Computed values

| formula | symmetry | case | method | remark | result |
|---|---|---|---|---|---|
| Ru | P63/mmc | Co on Ru's site at the top of the slip by 1/3[-12-10] on (10-10) | DFT-r2SCAN | not checked against measurements | E_seg at the site nearest the fault plane, negative for binding -0.082 eV; E_seg at the most stable site near the fault, negative for binding -0.238 eV |
| the aqueous cleavage of the In-O bond of In(OH)2(H2O)-OZn(OH)(H2O)2 (a cluster model of an oxide of In, Ga, Zn or Sn, such as IGZO or ITO) by OH⁻ | - | 3 further explicit waters, etchant at 1 mol/L, hydrolysis | ωB97M-V/C-PCM//B3LYP-D4 | this method missed its lab check; includes the metal's uptake of water; the metal may hold too few waters; forms with a further bridge, which can be much lower, were left out | ΔG of the reactant complex vs. separated reactants (25 °C) -64.1 kJ mol⁻¹; ΔGTS relative to the free reactants for In–O bond scission at 25 °C -19.9 kJ mol⁻¹; Gibbs free energy change from the separated reactants to the product complex at 25 °C -36.3 kJ mol⁻¹ |